Calculated properties

When the W_Ta defect in natrotantite (Na2Ta4O11) (6b position, fractional coordinates 0, 0, 0) is calculated with hybrid DFT (HSE06), the transition level above valence band (-2/-3) is 4.70 eV and the transition level below conduction band (-2/-3) is 0.31 eV.
We ran hybrid DFT (HSE06) on the As_i defect in Sr3Al2As4 (space group No. 15) and found that its transition level above valence band (0/-1) is 0.68 eV and its transition level below conduction band (0/-1) is 1.10 eV.
When the S_F defect in AgBiF4 (space group No. 123) is calculated with hybrid DFT (HSE06), the transition level above valence band (+1/0) is 1.04 eV.
When O vacancy in CsCdP3O9 (space group Pnma) (site 4c at 0.36 0.25 0.57) is calculated with r²SCAN with HSE06 band edges (remark: further charges may be stable), the transition level above valence band (+2/0) is 2.09 eV and the transition level below conduction band (+2/0) is 4.33 eV.